Calculated properties

Task: estimate the HSE06 result for Cr at the Ti position in tetragonal BaTiO3 (remark: the perfect host is probably unstable at 0 K).
Answer: Cr–O nearest-neighbour bond length for charge +2 1.65 Å, off-centre displacement of the Cr atom at charge +2 0.15 Å, Cr–O nearest-neighbour bond length for charge +1 1.73 Å, off-centre displacement of the Cr atom at charge +1 0.16 Å, Cr–O nearest-neighbour bond length for charge 0 1.74 Å and off-centre displacement of the Cr atom at charge 0 0.02 Å

Q: What does r²SCAN+rVV10 give for Ce-doped o-ZrO2 (Pca2₁) at 12.5% of the cation sites, with the dopants layered in successive adjacent cation planes perpendicular to b (variable-cell relaxation to zero stress, Zr28Ce4O64 supercell)?
A: The density ρ is 6.159 g cm⁻³ and the effective polar phonon frequency is 280 cm⁻¹.

Task: estimate the ωB97M-V//PBE0-D3(BJ) result for the gas-phase reaction Ga(NH2) → Ga + NH2 (remark: not checked against measurements).
Answer: bond strength as the dissociation enthalpy at T = 298 K 358.9 kJ mol⁻¹, ΔG_rxn at 298 K and 1 bar 326 kJ mol⁻¹, ΔG_rxn at 500 K and 1 bar 303 kJ mol⁻¹ and ΔG_rxn at 700 K and 1 bar 279 kJ mol⁻¹

Task: estimate the HSE06 + transition-state theory with a kT/h prefactor result for the oxygen vacancy near the interface of a HfO2/SiO2 bilayer on (001)-oriented Si0.75Ge0.25 strained to the lattice parameter of Si (0.7 Å into the amorphous SiO2 from interface 1, the upper (001) face of Si0.75Ge0.25 against SiO2, total charge +1, reaction: among the atoms of Si-H-Si, a step that breaks Si-H and forms Si-Si and O-H) (remark: one path at one site in one model; a more direct path may be much lower; not checked against measurements).
Answer: log10(k_forward [s⁻¹]), ZPE included, at 125 °C -15.5 and log10(k_forward [s⁻¹]), ZPE included, at 400 °C -3.7

Q: What does r²SCAN with semicore states give for an O atom (bonded to 2 In and 1 Ga at 1.87 to 2.22 Å) in a-InGaZnO (In:Ga:Zn = 4:2:3) (non-defective cell, melt-quench realization 1) (remark: such values missed their lab check; a learned potential made the glass)?
A: The C_Q (e²qQ/h) of ¹⁷O is 2.14 MHz.

Q: What does HSE06 at r²SCAN's lattice give for a complex of a Si-on-Hf antisite and H at an interstitial site in zircon-type HfSiO4 (charge -1, C1 symmetry, local vibrational mode: the highest of 4, mainly a stretch of Si-H)?
A: The harmonic wavenumber is 2712 cm⁻¹.

Q: What does r²SCAN+rVV10 give for polar Pca2₁ orthorhombic ZrO2 ((111) thin film under -2% epitaxial strain, equal biaxial, single-domain, Cartesian 1 along the longest lattice vector, 3 along +P with fluorite as the zero of polarization)?
A: The clamped-ion term e33^(0) is 0.66 C m⁻², the ion-relaxation contribution to e33 is -2.87 C m⁻² and the frozen-ion elastic constant C33 is 441 GPa.

Task: estimate the r²SCAN+rVV10//rev-vdW-DF2 result for Br* + Si2H6* → HBr* + SiH3SiH2* on Si-terminated NbSi2(10-12) (remark: not checked against measurements).
Answer: ΔE_r (each adsorbed species calculated separately) 0.75 eV

Q: What does B2GP-PLYP-D3(BJ)//ωB97X-D3(BJ) give for gaseous Ru(EtCp) (name: (ethylcyclopentadienyl)ruthenium) (remark: not checked against measurements)?
A: The adiabatic IE is 5.38 eV and the electron affinity (vertical) is 0.48 eV.

Task: estimate the harmonic transition-state theory on rev-vdW-DF2 result for SiH2I* dissociation to SiHI* + H* over Si-terminated TiSi(210) (lattice constants b < c < a) (remark: this method missed its lab check on barriers).
Answer: log10(k_1/s⁻¹), forward step, T = 200 °C 8.7, log10(k_1/s⁻¹), forward step, T = 300 °C 9.4, log10(k_1/s⁻¹), forward step, T = 400 °C 9.9 and log10 of the site-normalized backward rate constant in s⁻¹ at unit coverages, 300 °C 9.8

Q: What does PBE0-D3(BJ)//ωB97X-D3(BJ) give for the gas-phase reaction e + SnHBr → SnH + Br⁺ + 2e (remark: not checked against measurements)?
A: The 0 K thermochemical limit for the reaction is 15.09 eV.

Q: What does r²SCAN+rVV10 give for the band of the antisymmetric N-H stretch of NH2 bonded to Mo (one mode per cell) at the reacting site after the step O-MoCl4* + NH3 → O-MoCl3(NH2)* + HCl (earlier: MoCl5 binds at O-H and loses Cl as HCl) on α-cristobalite SiO2(101) with 4.9 single silanols per nm² (1.6 nm² cell) (remark: not checked against measurements; the product may have lower forms)?
A: The infrared band strength per cell for out-of-plane polarisation is 0.1 km/mol.

Task: estimate the transition-state theory on r²SCAN+rVV10 result for the reaction SiMe3(NMe2) → SiMe3* + NMe2* (SiMe3(NMe2) = (dimethylamino)trimethylsilane) on a-MoO3 surface (4.1 OH nm⁻²) representing the native oxide of molybdenum (1.46 nm² supercell, gas pressure 10 Pa) (remark: this method missed its lab check on sticking probabilities; a lower, reacted state exists; an electron probably moves on adsorption; one patch of a glass that a learned potential made; the adsorbed molecule is an ion; the product can fall back, so it assumes a further step that takes 1 s; with estimated vibrations).
Answer: log10(r_net / s⁻¹) per site at 150 °C, competing reactions neglected -6.6, log10(r_net / s⁻¹) per site at 250 °C, competing reactions neglected -5.9, log10(r_net / s⁻¹) per site at 350 °C, competing reactions neglected -5.9 and log10(r_net / s⁻¹) per site at 450 °C, competing reactions neglected -7.0

Q: What does r²SCAN give for substitutional F in Rh (space group No. 225) (remark: not checked against measurements)?
A: The defect formation energy relative to the lowest-energy F site is 0.00 eV.

Task: estimate the r²SCAN+rVV10 result for cation-deficient wurtzite ZnO with 4.17% of cation sites vacant to compensate Ti on 4.17% of cation sites (zero stress, one Zn44Ti2O48 special quasirandom structure (SQS), single-domain).
Answer: clamped-ion term e33^(0) -0.67 C m⁻², ion-relaxation contribution to e33 2.08 C m⁻² and frozen-ion elastic constant C33 304 GPa

Q: What does r²SCAN+rVV10 give for one Sb atom on defect-free freestanding single-layer 1T-PtSe2 (remark: this method missed its lab check; may not be converged)?
A: The relative energy of the permeation transition state (reference: isolated atom) is 1.17 eV and the saddle-point energy for Sb permeation through the sheet, relative to bulk Sb is 3.96 eV.

Task: estimate the harmonic transition-state theory on r²SCAN+rVV10//rev-vdW-DF2 result for the step in which adsorbed NH2 and adsorbed O react to give adsorbed NH and adsorbed OH on Al/Rh-terminated RhAl(110) (remark: the same calculation in rev-vdW-DF2 missed its lab check on barriers).
Answer: log₁₀(k_1/s⁻¹), forward step, per site with θ = 1 for each adsorbed reactant, T = 200 °C 1.9, log₁₀(k_1/s⁻¹), forward step, per site with θ = 1 for each adsorbed reactant, T = 300 °C 3.8, log₁₀(k_1/s⁻¹), forward step, per site with θ = 1 for each adsorbed reactant, T = 400 °C 5.2 and log10 of the site-normalized backward rate constant in s⁻¹ at unit coverages, 300 °C 4.1

Task: estimate the rev-vdW-DF2 result for an adlayer of tmm on Ru(0001) (1.02 nm² cell, tmm: trimethylenemethane).
Answer: work function at an adsorbate density of 3.9 nm⁻² 4.02 eV and average net Bader charge on each adsorbate at 3.9 nm^-2 -0.52 e

Q: What does ωB97X-D3(BJ) give for gaseous BCl2(NMe3)⁻ (singlet, in loosely held pieces, anion of: dichloro(trimethylamine)boron)?
A: The zero point energy (ZPE) is 3.389 eV.

Task: estimate the HSE06 ΔSCF on r²SCAN+rVV10 geometries result for a C atom (in C7H9Ru; bonded to 3 H and C) of the adsorbed product of the step O-H* + Ru(EtCp)2 → O-Ru(EtCp)* + EtCpH on hydroxylated monoclinic HfO2 (-111) facet with 2.3 terminal OH and 2.3 μ-OH groups per nm² (at a coverage of 0.76/nm²) (remark: its lab check passed, but had no case like this; the product may have lower forms).
Answer: C 1s core-level binding energy (CLBE, from the surface's pre-adsorption vacuum level, aligned to one measured peak) 289.86 eV

Task: estimate the r²SCAN result for a complex of F at the O position and H at an interstitial site in ordered Hf0.5Zr0.5O2 (space group No. 7) (polar orthorhombic phase, Hf and Zr in alternate (001) planes, charge -2, at a 3-fold site of O, C1 symmetry, local vibrational mode: the 2nd highest of 3).
Answer: mode kinetic energy fraction on the defect H 0.97

Task: estimate the r²SCAN-D4//PBE0-D3(BJ) result for the gas-phase reaction Sn(iPr-amd)2 + H2O → Sn(OH)(iPr-amd) + HiPr-amd (iPr-amd: N,N'-diisopropylacetamidinato) (remark: not checked against measurements).
Answer: reaction enthalpy at 298 K 5.6 kJ mol⁻¹

Q: What does HSE06 on r²SCAN+rVV10 geometries give for an Al_Hf + V_O complex at the (010)-plane 180° domain wall in Pca2₁ orthorhombic HfO2 (wall: locally Pbca with tetragonal pattern reversed and polar layers in register, charge: +1, defect positions: (0, 0, 0) and (-0.25, -0.25, -0.25) in nonpolar parent cell, site: O (CN 3), wall area per complex: 53 Å², wall motion: O crosses cation plane) (remark: not checked against measurements)?
A: The activation energy for motion of an equal area of pristine domain wall is 0.930 eV.

Task: estimate the DD-RSH-CAM result for Ar at an interstitial site in MgO (space group No. 225) (remark: the carriers may be the host's own; a lower state may be missing; a charge may not be stable; the guest may have taken a host atom's site; this method missed its lab check on levels).
Answer: full width at half maximum of the emission band at 300 K for electron capture at charge +3 1.04 eV